First-principles data

Crystal, Space group, Method, Remark, Result, experiment
LiTlHgF4, P21/m, r²SCAN+rVV10, -, calculated minimum direct band gap 2.86 eV; bandgap calculated with spin–orbit coupling (SOC) 2.61 eV, -
UAmO4, No. 166, r²SCAN+U, -, calculated minimum direct band gap 0.72 eV; bandgap calculated with spin–orbit coupling (SOC) 0.15 eV, -
BaAgAuGeS4, No. 5, HSE06 hybrid DFT, -, calculated minimum direct band gap 1.50 eV; bandgap calculated with spin–orbit coupling (SOC) 1.48 eV; calculated minimum vertical band gap in the presence of SOC 1.48 eV, -
Sr2(CN2)BrCl, No. 8, HSE06 hybrid DFT, -, calculated minimum direct band gap 5.80 eV; bandgap calculated with spin–orbit coupling (SOC) 5.35 eV, -
Ba3CuTa2O9, C2/m, HSE06 hybrid DFT, -, calculated minimum direct band gap 3.73 eV; bandgap calculated with spin–orbit coupling (SOC) 3.62 eV, -
C13H17NO2S, No. 2, r²SCAN+rVV10, -, calculated minimum direct band gap 3.30 eV, -
B2 BaTe, -, HSE06 hybrid DFT, -, calculated minimum direct band gap 1.71 eV; bandgap calculated with spin–orbit coupling (SOC) 1.42 eV; calculated minimum vertical band gap in the presence of SOC 1.53 eV, -
Ba5Ru2O9Cl2, No. 194, HSE06 hybrid DFT, -, calculated minimum direct band gap 2.84 eV, -
LaCo2PaO6, No. 148, r²SCAN+U, -, calculated minimum direct band gap 2.95 eV; bandgap calculated with spin–orbit coupling (SOC) 2.88 eV, -
PmPdSb, No. 216, HSE06 hybrid DFT, 4f levels left out, calculated minimum direct band gap 1.39 eV; bandgap calculated with spin–orbit coupling (SOC) 0.39 eV; calculated minimum vertical band gap in the presence of SOC 1.21 eV, -
ReSbO6, P21/m, HSE06 hybrid DFT, -, calculated minimum direct band gap 3.03 eV; bandgap calculated with spin–orbit coupling (SOC) 2.89 eV; calculated minimum vertical band gap in the presence of SOC 2.96 eV, -
Rb2PuO5, P4/mmm, HSE06 hybrid DFT, -, calculated minimum direct band gap 2.36 eV, -
Gd2O2Te, No. 139, HSE06 hybrid DFT, -, calculated minimum direct band gap 2.33 eV; bandgap calculated with spin–orbit coupling (SOC) 1.96 eV, -
RbBaCu2F8, No. 82, HSE06 hybrid DFT, -, calculated minimum direct band gap 1.23 eV, -
Ca3C3Se, No. 156, HSE06 hybrid DFT, -, calculated minimum direct band gap 2.31 eV; bandgap calculated with spin–orbit coupling (SOC) 2.07 eV, -
C6H5N3, P21/m, HSE06 hybrid DFT, -, calculated minimum direct band gap 4.03 eV; bandgap calculated with spin–orbit coupling (SOC) 3.91 eV, -
Cs2KUSe4, P2/m, HSE06 hybrid DFT, -, calculated minimum direct band gap 1.80 eV, -
CeAc2CoO6, No. 14, HSE06 hybrid DFT, -, calculated minimum direct band gap 3.32 eV; bandgap calculated with spin–orbit coupling (SOC) 3.20 eV, -
RbKPuF6, No. 163, HSE06 hybrid DFT, -, calculated minimum direct band gap 4.00 eV, -
arsenopyrite-type OsAsS, -, HSE06 hybrid DFT, -, calculated minimum direct band gap 2.16 eV; bandgap calculated with spin–orbit coupling (SOC) 1.74 eV; calculated minimum vertical band gap in the presence of SOC 2.01 eV, "optical gap 1.3 eV (298 K, approximate, diffuse reflectance)"
MnAsO4, Cc, r²SCAN+U, -, calculated minimum direct band gap 1.57 eV, -
BiMoO4, Pnc2, HSE06 hybrid DFT, -, calculated minimum direct band gap 1.48 eV, -
Ca5Al6O14, Cmc21, HSE06 hybrid DFT, -, calculated minimum direct band gap 6.00 eV; bandgap calculated with spin–orbit coupling (SOC) 5.99 eV, -
RbAgZrCl6, No. 163, HSE06 hybrid DFT, -, calculated minimum direct band gap 3.84 eV; bandgap calculated with spin–orbit coupling (SOC) 3.79 eV, -